Computed values

We ran RPBE on the (131) surface of TiAl2 in Cmmm and found that its *NH adsorption energy ΔE from RPBE is -1.12 eV.